Within r2SCAN meta-GGA, Fe9 Hf1 Nb2 in R-3m, #166 is found to have a bulk modulus of 169 GPa.